Compound & Symmetry & Method & net spin moment [μB per atom] \\
\hline
Sn$_5$Hf$_3$O$_{16}$ & C2 & r2SCAN+rVV10 & 0.0 \\